Calculated properties

Within r2SCAN+U, PdMnF₄ in Cmmm is found to have a magnetization of 0.43 T and an energy gain of the FM state over the most stable alternative spin configuration of 34 meV per magnetic atom. alpha-CrSr₂O₄ was studied in r2SCAN+U+rVV10, where its magnetization equals 0.00 T and its energy gain of the FM state over the most stable alternative spin configuration equals -61 meV per magnetic atom. Within r2SCAN+U, Cr2OsO6 in P42/mnm is found to have a magnetization of 0.80 T, a modulus of the electron spin polarization P(EF) of 59 % and an energy gain of the FM state over the most stable alternative spin configuration of 7.9 meV per magnetic atom. Within r2SCAN+U, VBrCl₂ in C2/m (remark: the magnetic order is undecided) is found to have a magnetization of 0.23 T and an energy gain of the FM state over the most stable alternative spin configuration of 0.0 meV per magnetic atom. Within DFT-r2SCAN, Tl2ReI6 in Fm-3m is found to have a magnetization of 0.00 T. Within r2SCAN+U, tetragonal Co₃La₄O₁₀ is found to have a magnetization of 0.28 T, a modulus of the electron spin polarization P(EF) of 100 % and an energy gain of the FM state over the most stable alternative spin configuration of 42 meV per magnetic atom. Within r2SCAN+U, Co₂CsO₄ in I4̄ is found to have a magnetization of 0.09 T and an energy gain of the FM state over the most stable alternative spin configuration of -474 meV per magnetic atom. GdVO4 in I41/amd was studied in r2SCAN+U, where its magnetization equals 0.00 T and its energy gain of the FM state over the most stable alternative spin configuration equals -1 meV per magnetic atom. Ni₂CsF₆ in Fd3̄m was studied in r2SCAN+U, where its magnetization equals 0.27 T, its modulus of the electron spin polarization P(EF) equals 100 % and its energy gain of the FM state over the most stable alternative spin configuration equals 29 meV per magnetic atom. Rh₄Eu₃La₄Te₅ in R3̄m was studied in DFT-PBE, where its magnetization equals 0.17 T and its modulus of the electron spin polarization P(EF) equals 26 %. Mn₂CoO₆ in P4₂/mnm was studied in r2SCAN+U, where its magnetization equals 0.00 T. Li4CoFe3O8 in R-3m was studied in r2SCAN+U, where its magnetization equals 0.00 T and its energy gain of the FM state over the most stable alternative spin configuration equals -4 meV per magnetic atom. Tl₂GeMoF₆ in Fm3̄m was studied in r2SCAN+U, where its magnetization equals 0.00 T. Os₂MnO₆ in C2/m was studied in r2SCAN+U (remark: the magnetic order is undecided), where its magnetization equals 0.00 T. Within DFT-r2SCAN, NbCrBa₂O₆ in Fm3̄m is found to have a magnetization of 0.00 T. Co₂LiO₄ in P2/m was studied in DFT-r2SCAN (remark: the magnetic order is undecided), where its magnetization equals 0.00 T and its modulus of the electron spin polarization P(EF) equals 0.0 %. Na₃FeO₄ (sodium ferrate(V)) in I4̄2m was studied in r2SCAN+U, where its magnetization equals 0.30 T and its energy gain of the FM state over the most stable alternative spin configuration equals 5.6 meV per magnetic atom. Rb₃CoF₆ (rubidium hexafluorocobaltate(III)) in P2₁/c was studied in r2SCAN+U (remark: the magnetic order is undecided), where its magnetization equals 0.00 T and its energy gain of the FM state over the most stable alternative spin configuration equals 0.0 meV per magnetic atom. Within r2SCAN+U, CoO (cobalt(II) oxide) in P6₃/mmc is found to have a magnetization of 0.00 T and an energy gain of the FM state over the most stable alternative spin configuration of -68 meV per magnetic atom. Within r2SCAN+rVV10, RuTiSrKO₆ in F4̄3m is found to have a magnetization of 0.00 T. MnNiAc₂O₆ in R3̄ was studied in r2SCAN+U, where its magnetization equals 0.48 T. Within r2SCAN+U, RbMnZrF6 in F-43m is found to have a magnetization of 0.00 T. Fe3O5 in C2/c was studied in r2SCAN+U, where its magnetization equals 0.00 T. Be₅Fe in F4̄3m was studied in DFT-r2SCAN, where its magnetization equals 0.00 T, its modulus of the electron spin polarization P(EF) equals 0.0 % and its energy gain of the FM state over the most stable alternative spin configuration equals -39.7 meV per magnetic atom.